Calculated properties

orthorhombic La3RhO7 (space group Cmcm) by r2SCAN -> K/μ 2.20, longitudinal wave speed c_L 5.40 km s⁻¹, shear-wave speed c_s 2.87 km s⁻¹, mean acoustic wave velocity 3.21 km s⁻¹, Θ_D 393 K, minimum phonon thermal conductivity 1.0 W/(m K)
cubic TiWMn2 (space group Fm-3m) by r2SCAN (remark: metallic, and in good metals electrons carry most of the heat) -> K/μ 1.93, longitudinal wave speed c_L 6.34 km s⁻¹, shear-wave speed c_s 3.51 km s⁻¹, mean acoustic wave velocity 3.91 km s⁻¹, Θ_D 495 K, minimum phonon thermal conductivity 1.3 W/(m K)